Simulation summary

Within LC-ωPBE-D3(BJ)/SMD//B3LYP-D4, Ga–P bond cleavage in Ga(OH)2(H2O)-PH2 (a cluster model of GaP) by OH⁻ in aqueous solution (3 further explicit waters, etchant at 1 mol/L, an alternative to the lowest path found, hydrolysis) (remark: this method missed its lab check; the metal has fewer neighbors than in many solids, so may react far more easily than its film; the metal may hold too few waters; ωB97M-V's barriers on metals are below measured ones) is found to have an activation free energy at 25 °C (largest rise from the reactants or any earlier minimum) of 94.3 kJ/mol. Within r2SCAN+rVV10//rev-vdW-DF2, HN(CH3)2 adsorbed on Si-terminated tetragonal MoSi2(112) (remark: the same calculation in rev-vdW-DF2 missed its lab check on binding energies) is found to have a harmonic Gibbs free energy of adsorption at 10 Pa and 200 °C of -0.26 eV, a harmonic Gibbs free energy of adsorption at 10 Pa and 300 °C of -0.01 eV and a harmonic Gibbs free energy of adsorption at 10 Pa and 400 °C of 0.24 eV. The F interstitial complexed with the F interstitial in 4H-SiC (space group P6_3mc) (4H polytype, charge 0, atom: Si with 2 F at 1.67 to 1.86 Å and 3 C at 1.86 to 1.91 Å, 1.7 Å from the defect) was studied in r2SCAN ΔSCF (remark: such values missed their lab check; the frozen core may make Si's shifts 10 to 20% too large), where its Si 2p binding energy shift with respect to the corresponding site in the pristine bulk equals 1.17 eV, its Si 2p BE shift referenced to the mean over Si sites in the pristine host equals 1.18 eV, its initial-state contribution to the Si 2p core-level shift relative to the same site in the perfect crystal equals 1.02 eV and its final-state contribution to the Si 2p core-level shift relative to the same site in the perfect crystal equals 0.15 eV. Within DLPNO-CCSD(T)/CBS//B3LYP-D4 plus ωB97M-V/SMD solvation, the cleavage of the Si–Si bond in the Si cluster model Si(SiH3)2F-SiH3 by HF in water (3 further explicit waters, etchant at 1 mol/L, associative path) (remark: this method missed its lab check; the vibrations don't confirm a saddle) is found to have an activation free energy at 25 °C (largest rise from the reactants or any earlier minimum) of 105.0 kJ/mol and a log10 of the reaction rate per bond in 1/s from the Eyring equation at 25 °C with 1 M etchant of -5.6. D022 HfGa3 ((111) top surface, current in that plane and perpendicular to [1-10], single crystal with fully diffuse surfaces) was studied in r2SCAN + a Boltzmann size-effect model (remark: not checked against measurements; its bulk resistivity comes from a calculation that missed its lab check), where its ρ_film (5 nm, 295 K) equals 26.9 μΩ-cm, its ρ_film (10 nm, 295 K) equals 19.8 μΩ-cm and its ρ_film (20 nm, 295 K) equals 16.0 μΩ-cm. Lu-substituted InGaZnO4 (R3m, 25% of the Ga sublattice, 3.1×10²¹ cm⁻³) (crystal with Ga and Zn in separate layers, periodic array of neutral dopants, at the undoped r2SCAN lattice, no spin-orbit coupling) was studied in r2SCAN (remark: not checked against measurements), where its calculated band gap of the pristine host equals 1.748 eV and its calculated E_LUMO − E_HOMO of the doped cell over the sampled k-points equals 1.921 eV. Within HISS + transition-state theory with r2SCAN prefactors, H interstitial in 4:2:3 (In:Ga:Zn) amorphous In-Ga-Zn oxide (mean over sites) (remark: a learned potential made the glass; not checked against measurements; in r2SCAN it would probably ionise first at some sites) is found to have a log10 of the hop rate (s⁻¹) for the lowest-barrier H jump between metal atoms, charge state -1, 100 °C of 1.8, a log10 of the hop rate (s⁻¹) for the lowest-barrier H jump between metal atoms, charge state -1, 250 °C of 5.0 and a log10 of the hop rate (s⁻¹) for the lowest-barrier H jump between metal atoms, charge state -1, 400 °C of 6.8. tetragonal (P42/nmc) Hf0.5Zr0.5O2 co-doped with La on 12.5% and Ge on 6.25% of the cation sites, with compensating vacancies on 3.12% of the O sites (stress-free, one quasi-random Hf13Zr13La4Ge2O62 cell) was studied in PBEsol (remark: the same calculation in r2SCAN+rVV10 missed its lab check; the tetragonal cell is distorted, and is tetragonal only on average; linear only in small fields), where its ⟨ε^S⟩, static relative permittivity equals 37.5, its smallest eigenvalue of the static εr tensor at zero strain change equals 26.1, its ε2^S (static, ε1^S ≤ ε2^S ≤ ε3^S, principal values) equals 34.6 and its largest principal static dielectric constant at fixed strain equals 51.8. The reaction Si2H6(g) + H* → Si2H5* + H2(g) (exchange with a surface group; the molecule's Si atom gives one of its own H atoms to the leaving group, and takes the surface's) at a surface Si atom at a step's edge on hydrogen-terminated Si(001)-2×1 surface with SB steps in the non-rebonded configuration (4.73 nm² cell) was studied in transition-state theory on RPBE//r2SCAN+rVV10 (remark: not checked against measurements), where its log10 of the number of barrier crossings per second per free site from the gas at 1 Torr, 400 °C equals -13.3, its log10 of the number of barrier crossings per second per free site from the gas at 1 Torr, 600 °C equals -9.3, its log10 of the number of barrier crossings per second per free site from the gas at 1 Torr, 800 °C equals -6.7 and its log10 of the number of barrier crossings per second per free site from the gas at 1 Torr, 1000 °C equals -4.9. substitutional N on the S sublattice next to an adjacent V_S in the same S sublayer of unsupported monolayer 2H-WS2 was studied in HSE06 (remark: such values missed their lab check), where its (+/0) charge transition level above the VBM equals -0.08 eV, its (+/0) charge transition level below the CBM equals 2.45 eV, its absolute (+1/0) transition level (vacuum level = 0) equals -6.20 eV, its (0/−) charge transition level above the VBM equals 0.92 eV, its (0/−) charge transition level below the CBM equals 1.44 eV and its absolute (0/-1) transition level (vacuum level = 0) equals -5.19 eV. wurtzite Al0.83Sc0.17N containing 4.17 at.% gadolinium relative to total cations (stress-free, one quasi-random Al38Sc8Gd2N48 cell, uniform polarization reversal through the layered hexagonal structure) was studied in PBEsol (remark: the same calculation in r2SCAN+rVV10 missed its lab check; real films switch at far lower fields), where its intrinsic coercive field from the maximum slope of the switching path, forward equals 18.0 MV/cm and its homogeneous-switching coercive field from the path's steepest slope, backward equals 18.0 MV/cm. the elementary step C2H4* → 2CH2* on the Ir(111) surface was studied in r2SCAN+rVV10//rev-vdW-DF2 (remark: the same calculation in rev-vdW-DF2 missed its lab check), where its energy barrier for the surface reaction from the adsorbed initial state equals 1.45 eV and its ETS relative to the gas-phase reactant equals -0.15 eV. a parallel bilayer of Bi2Se3 on InSe in AbbA CaBcA stacking (sites lettered from the bottom, anions in capitals, strained to a common lattice) was studied in HSE06 on r2SCAN+rVV10 geometries (remark: not checked against measurements), where its calculated bandgap equals 1.27 eV. A Ga atom (with a share of the trapped electrons; neighbours O at 1.88, 1.90 and 1.91 Å; nearest metal Ga at 2.49 Å; 3.48 Å from the defect) at interstitial H (charge -1; as a hydroxyl; nearest metals Ga at 2.6 Å, Ga at 2.6 Å, Ga at 2.8 Å, Ga at 2.8 Å and Ga at 2.9 Å) in non-crystalline Ga2O3 was studied in r2SCAN (remark: such values missed their lab check; a learned potential made the glass; metals trap two of the electrons, and in HSE06 such forms are almost never as stable as charge +1), where its ⁷¹Ga quadrupolar coupling constant C_Q equals -25.0 MHz and its quadrupolar asymmetry equals 0.53. Within r2SCAN, an O atom (bonded to 1 In, 1 Ga and 2 Zn; 3.00 Å from the defect) at interstitial H (charge -1; as a hydroxyl; nearest metals Zn at 2.4 Å, Zn at 2.6 Å, In at 2.8 Å, Zn at 3.2 Å and In at 3.3 Å) in amorphous InGaZnO4 of low density (5.53 g/cm³) (remark: such values missed their lab check; a learned potential made the glass; metals trap two of the electrons, and in HSE06 such forms are almost never as stable as charge +1) is found to have a ¹⁷O quadrupolar coupling constant C_Q of 2.43 MHz and a quadrupolar asymmetry of 0.77. the wet-etch reaction in which aqueous HF2⁻ breaks the Si-Si bond of silicon modeled as a Si(OH)F2-SiH3 cluster (3 further explicit waters, etchant at 1 mol/L, associative path) was studied in DLPNO-CCSD(T)/CBS//B3LYP-D4 plus ωB97M-V/SMD solvation (remark: this method missed its lab check), where its activation free energy at 25 °C (largest rise from the reactants or any earlier minimum) equals 62.2 kJ/mol and its log10 of the reaction rate per bond in 1/s from the Eyring equation at 25 °C with 1 M etchant equals 1.9. Within harmonic transition-state theory on rev-vdW-DF2, the reaction cyclo[CCCHCHCHCH]* → CHCHCHCHCC* on Si-terminated tetragonal WSi2(112) (remark: this method missed its lab check on barriers; the surface itself rearranges) is found to have a log₁₀ of the forward rate constant kf (s⁻¹) at 200 °C of -3.5, a log₁₀ of the forward rate constant kf (s⁻¹) at 300 °C of -0.7, a log₁₀ of the forward rate constant kf (s⁻¹) at 400 °C of 1.3 and a log10(k_−1/s⁻¹), reverse step, T = 300 °C of 4.8. In substituting for Pt at the unstable stacking fault for 1/6[11-2] slip on (111) in Pt (space group Fm-3m) was studied in RPBE on r2SCAN geometries (remark: not checked against measurements), where its E_seg at the site nearest the fault plane, negative for binding equals -0.120 eV. The reaction NH2* + H* → NH3(g) (recombinative desorption) at two neighbouring top atoms (Ga-NH2 and Ga-H) on otherwise H-covered In0.25Ga0.75N(0001) (H on three top atoms in four, 1.11 nm² cell) was studied in transition-state theory on r2SCAN+rVV10 (remark: this method missed its lab check on barriers; one random arrangement of the alloy; the products lie above the transition state), where its lg(k/s⁻¹) at 700 °C equals 6.1, its lg(k/s⁻¹) at 900 °C equals 7.3 and its lg(k/s⁻¹) at 1100 °C equals 8.2. Within rev-vdW-DF2, an adsorbate layer of CH3 on CoSi2(111) with Si termination (1.12 nm² cell) (remark: the surface itself rearranges; at best metastable in rev-vdW-DF2; a forced packing, past saturation) is found to have a work function at an adsorbate density of 13.5 nm⁻² of 3.37 eV and a mean Bader partial charge summed over each adsorbate, at 13.5 adsorbates per square nanometer of -0.63 e. Within optB88-vdW//rev-vdW-DF2, CO* on C-precovered Rh(111), 4.0 C nm⁻² (1.01 nm² cell) (remark: the same calculation in rev-vdW-DF2 missed its lab check on clean surfaces) is found to have a ΔE_ads (negative for stable adsorption) of -1.82 eV and a change in adsorption energy relative to the clean surface (positive = weaker binding) of 0.18 eV. the aqueous cleavage of the Si-C bond of Si(OH)3-CH2SiH3 (a cluster model of SiC or SiCO) by OH⁻ with N(CH3)4⁺ (3 further explicit waters, etchant at 1 mol/L, its parts already together, associative path) was studied in ωB97M-V/C-PCM//B3LYP-D4 (remark: this method missed its lab check), where its free energy of the pre-reaction complex with respect to the isolated reactants at 25 °C equals -21.3 kJ/mol, its activation free energy from the separated reactants to the first transition state (Si–O bond formation) at 25 °C equals 32.1 kJ/mol, its Gibbs free energy of the intermediate (adduct) relative to the separated reactants at 25 °C equals 11.0 kJ/mol, its ΔG_TS2 relative to the free reactants (Si-C breaking with H transfer, T = 25 °C) equals 80.6 kJ/mol and its Gibbs free energy change from the separated reactants to the product complex at 25 °C equals -97.8 kJ/mol. low-density a-SiO2 with one extra Al atom (charge 0, mean over cells) was studied in r2SCAN+rVV10 on r2SCAN geometries (remark: not checked against measurements; the glass is a bond-switching model), where its Em for migration 10 Å away from the lowest-energy site equals 2.29 eV. Within B3LYP-D4/C-PCM, the GaN model cluster Ga(OH)2(H2O)-NH2 at the first transition state of its gallium–nitrogen bond cleavage by HF in aqueous medium (3 further explicit waters, etchant at 1 mol/L, a path on which the metal first binds the new group; at this point: Ga-F forms and 3 H transfers) is found to have a r(Ga–N_leaving) of 2.055 Å, an unsigned wavenumber of the imaginary mode of 107 1/cm, a Ga-F distance (forming bond) of 2.320 Å and an angle θ between the incipient bond and the bond to the leaving group (LG) of 177 °. Within PBEsol + Landauer transport, the fcc-Cu(111)/CsCl-structured OsSi(110) heterointerface (listed from the bottom up, matched at 18:8 surface cells, strained by up to 1.5%, close-packed rows parallel) (remark: the same calculation in r2SCAN missed its lab check on sharp joins of pure metals; an idealized interface) is found to have an area-specific resistance of 4.55 fΩ m², a 1 − T̄ for electrons incident from the lower Cu (T̄ = mean transmission probability) of 85.2 %, an average electron reflection probability on incidence from the upper OsSi of 65.1 % and a G/A (Landauer) of 0.1652 ×10¹⁵ S/m². Within r2SCAN with semicore states, an In atom (bonded to 6 O at 2.09 to 2.25 Å) in a-In-Zn-O (cation ratio In:Zn = 1:5) (defect-free, quenched sample 1) (remark: such values missed their lab check, which had only other elements; a learned potential made the glass) is found to have a ¹¹⁵In quadrupolar coupling constant C_Q of -90 MHz. An O atom (bonded to 1 In and 2 Ga; 3.12 Å from the defect) at interstitial H (charge +1; as a hydroxyl; nearest metals Ga at 2.5 Å, Zn at 2.5 Å, In at 3.0 Å, Ga at 3.4 Å and In at 3.4 Å) in amorphous In-Ga-Zn-O (In:Ga:Zn = 1:4:1) was studied in r2SCAN (remark: such values missed their lab check; a learned potential made the glass), where its ¹⁷O quadrupolar coupling constant C_Q equals 5.41 MHz and its quadrupolar asymmetry equals 0.51. Within LAK on r2SCAN geometries, a Zn atom (bonded to 4 O; 3.37 Å from the defect) at interstitial H (charge +1; as a hydroxyl; nearest metals Zn at 2.5 Å, Zn at 2.5 Å, Zn at 2.5 Å, Zn at 2.9 Å and Ga at 2.9 Å) in a-Ga-Zn-O (cation ratio Ga:Zn = 1:2) (remark: such values missed their lab check; a learned potential made the glass) is found to have a C_Q(⁶⁷Zn) of -12.3 MHz. TaCl5 adsorbate on dimerized Si0.5Ge0.5(100), 2×1 reconstruction, every dimer atom carrying exactly one Cl (coverage 0.82 per nm², intact) was studied in HSE06-D3//r2SCAN+rVV10 (remark: not checked against measurements; one random arrangement of the alloy), where its binding energy to the surface (negative if bound) equals -0.57 eV. Within rev-vdW-DF2, P substituting for one Si atom in the top layer of the Ni/Si-terminated NiSi(111) surface (axes b < a < c) is found to have a Δz of P from the topmost clean-surface atoms (positive outward) of 0.09 Å, a Δr(P) relative to the lattice site of 0.09 Å, a P–Ni NN distance of 2.25 Å, a P–Si NN distance of 2.51 Å, a Bader charge on P of -0.26 e and a greatest distance moved by a host atom of 0.07 Å. Within HSE06-D3(BJ)//r2SCAN+rVV10, a full inhibitor layer of butyltrihydroxysilane (bound by Si(nBu)(OH)3 + NH2* → SiC4H11O3* + NH3) on a-Si3N4 with 4.3 NH2/nm² and 4.3 NH/nm² (1.16 nm² cell, 3.4 molecules per nm²) (remark: r2SCAN+rVV10 missed its lab check on layers' densities and losses; one patch of a glass that a learned potential made; the slab has a lower form) is found to have a mean reaction energy, ΔE_rxn, per molecule of -1.59 eV and a reaction energy for returning the most weakly bound molecule to the layer of -1.65 eV. Within scalar-relativistic MP2, an isolated He⁰–O⁰ atom pair (lowest electronic state found, classical scattering by the repulsive part of the potential, by centre-of-mass energy) (remark: not checked against measurements) is found to have a momentum-transfer cross section at 100 eV of 0.544 Å², a momentum-transfer cross section at 300 eV of 0.257 Å², a momentum-transfer cross section at 1000 eV of 0.0831 Å² and a momentum-transfer cross section at 3000 eV of 0.0214 Å².